AlW6Ge (space group Pm-3) / r2SCAN / closest W–W contact distance 2.48 Å / nearest-neighbour W–Al distance 2.78 Å / nearest-neighbour W–Ge distance 2.78 Å
AlPd2Ba5O11 (space group Pnma) / HSE06 / theoretical VBM–CBM gap 0.72 eV
SnAlZn11 (space group C2/m) / r2SCAN / bare intraband plasma frequency ħω_p 6.73 eV / unscreened plasma energy (minimum over polarisation directions) 6.27 eV / energy of the lowest-lying plasmon 12.88 eV / quasi-static Q_LSPR (−ε_1/ε_2) at 633 nm 1.7 / solar absorptance of an opaque sample 13 % / T_lum (film thickness 10 nm) 10 %
Os2YK3O9 (space group P-3m1) / r2SCAN / mean Bader effective charge Q_B of K 0.85 e / mean Bader effective charge Q_B of Y 2.22 e / mean Bader effective charge Q_B of Os 2.56 e / mean Bader effective charge Q_B of O -1.10 e